Calculated properties

[MACE-MPA-0 (machine-learned potential)] CGe8Si3 [P3m1]: lowest optical phonon at the zone centre (negative if imaginary) = 42.22 cm⁻¹
[PBEsol] ordered Zr0.75Ti0.25Se2 [No. 215] (remark: doubtful: the gap is so narrow that the bands may be inverted): hole mass (harmonic mean over directions) = 0.277 m_e